cubic boron nitride, C_N-Vac_B, charge 0, spin 1, about C3v symmetry, nucleus: B with 4 N at 1.53 to 1.58 Å, 1.53 Å from the atom with the most spin, mean of 3 alike
functional: PBEsol on HSE06 geometries
remark: the sign means little, as η is near 1
quadrupole coupling eQVzz/h of ¹¹B: 0.34 MHz

bulk AlAs (F-43m) in which Ge substitutes for 6.25% of the As (N_Ge = 1.4×10²¹ cm⁻³), periodic array of neutral dopants, at the undoped r2SCAN lattice, no spin-orbit coupling
functional: HSE06 on r2SCAN geometries
remark: not checked against measurements; the mass is rough, as the band is strongly mixed
band velocity relative to the undoped band's (corrected for the array's band folding, at the Fermi surface): 1.05

a-InGaZnO (In:Ga:Zn = 3:2:1), Ga atom (bonded to 5 O; 3.68 Å from the defect) at an O vacancy (charge 0; the missing O was bonded to 2 In and 1 Ga; nearest metals In at 1.5 Å, In at 1.8 Å, Ga at 2.2 Å, In at 3.6 Å and Ga at 3.7 Å)
functional: r²SCAN
remark: such values missed their lab check; a learned potential made the glass; the structure isn't a minimum in HSE06
quadrupole coupling C_Q of ⁷¹Ga: 17.7 MHz
field-gradient asymmetry η: 0.72

the reaction SiH4* → SiH3* + H* on Si-terminated IrSi(011) (axes b < a < c) precovered with 2.5 CH2CHCH2 per nm², 1.57 nm² cell
functional: optB88-vdW//rev-vdW-DF2
remark: the same calculation in rev-vdW-DF2 missed its lab check on clean surfaces' barriers
activation barrier from the adsorbed reactant: 0.17 eV
reverse activation barrier from the separately adsorbed products: 1.89 eV

amorphous indium gallium oxide with an atomic In:Ga ratio of 1:2, In atom (bonded to 6 O; 3.77 Å from the defect) at an O vacancy holding one H (charge +1; as H on metal; the missing O was bonded to 1 In and 3 Ga; nearest metals Ga at 1.9 Å, Ga at 1.9 Å, Ga at 2.4 Å, In at 2.7 Å and Ga at 3.2 Å)
functional: r²SCAN
remark: such values missed their lab check, which had only other elements; a learned potential made the glass
quadrupole coupling C_Q of ¹¹⁵In: -108 MHz
field-gradient asymmetry η: 0.78

Ni2Si in Pnma, Mo on Ni's site, the lowest of the inequivalent sites
functional: PBEsol on r2SCAN geometries
remark: not checked against measurements
solution energy (against bulk Mo and bulk Ni): 1.10 eV

molybdenum (Mo) in Im3̄m, cubic, solute element Zn at the (110)-oriented free surface, unreconstructed, with the step along [1-11], on the vicinal (5 4 -1) surface with terraces 11.5 Å wide, one Zn per 8.1 Å of step, with Zn as an adatom on the terrace
functional: PBEsol
remark: converged only to about 0.04 eV
change in the work function from the clean surface's: -0.16 eV

gaseous WH2F2, name: difluorodihydridotungsten
functional: binary-encounter-Bethe (BEB) theory on G0W0 levels//ωB97X-D3(BJ)
remark: not checked against measurements; a ground state's spin is unsure
electron-impact ionization rate coefficient (Maxwellian electrons, kT = 2 eV): 2.2e-16 m³/s
electron-impact ionization rate coefficient (Maxwellian electrons, kT = 3 eV): 1.6e-15 m³/s
electron-impact ionization rate coefficient (Maxwellian electrons, kT = 5 eV): 1e-14 m³/s
electron-impact ionization rate coefficient (Maxwellian electrons, kT = 10 eV): 5.4e-14 m³/s